{"formula": "bare (0001)-oriented ruthenium surface", "case": "intact adsorbed iPrOH, adsorbed at a surface density of 0.99 × 10¹⁴ per cm²", "xc": "r2SCAN on r2SCAN+rVV10 geometries", "work function with the adsorbate present [eV]": 4.06}